## O interstitial in amorphous InGaZnO4, charge -1, with O bonded to Zn at 1.94 Å, Zn at 1.96 Å, Zn at 2.04 Å, Zn at 2.05 Å
r²SCAN results
remark: a learned potential made the glass
Bader charge q_Bader of that O: -1.16 e